{"formula": "corundum-type gallium sesquioxide", "case": "As at the O position, charge +5, As relaxed off the site, like an interstitial beside a vacancy, no free-carrier scattering, averaged over directions", "xc": "r²SCAN + T-matrix and Boltzmann transport", "remark": "this method missed its lab check on dopants that give free carriers; the defect's scattering is probably a little low; rough, as a distortion around the defect is nearly unstable", "lattice thermal conductivity at room temperature for a defect concentration of 1 × 10¹⁷ cm⁻³ [W/m-K]": 16.3, "phonon thermal conductivity at room temperature and a defect density of 1 × 10¹⁸ cm⁻³ [W/m-K]": 16.1, "phonon thermal conductivity at room temperature and a defect density of 1 × 10¹⁹ cm⁻³ [W/m-K]": 14.5, "κph (T = 300 K, N_def = 1 × 10²⁰ cm⁻³) [W/m-K]": 8.89}
{"formula": "ZnInGaO4 (IGZO)", "sg": "R3m", "case": "Mn at the Ga position, ordered model, neutral, 4 unpaired electrons, 1e20 defects/cm³, averaged over directions", "xc": "HSE06 (partly with r²SCAN force constants) + T-matrix and Boltzmann transport", "remark": "the same calculation in r2SCAN missed its lab check; leaves out scattering by the defect's spin or reorientation; the real, disordered material conducts heat much less well", "LTC at room temperature with the defect modelled solely by its mass difference ΔM [W/m-K]": 24.5, "LTC at room temperature with the defect modelled solely by changes in interatomic force constants [W/m-K]": 23.8}
{"formula": "3C-carborundum", "case": "interstitial Mn atom, charge +1, no free-carrier scattering", "xc": "HSE06 (partly with r²SCAN force constants) + T-matrix and Boltzmann transport", "remark": "the same calculation in r2SCAN missed its lab check on dopants that give free carriers; the defect's scattering is probably a little low; may not be converged in the phonon mesh", "lattice thermal conductivity at room temperature for a defect concentration of 1 × 10¹⁷ cm⁻³ [W/m-K]": 540, "phonon thermal conductivity at room temperature and a defect density of 1 × 10¹⁸ cm⁻³ [W/m-K]": 532, "phonon thermal conductivity at room temperature and a defect density of 1 × 10¹⁹ cm⁻³ [W/m-K]": 469, "κph (T = 300 K, N_def = 1 × 10²⁰ cm⁻³) [W/m-K]": 272, "κ_lat(300 K) at a defect concentration of 1×10²¹ cm⁻³ [W/m-K]": 105}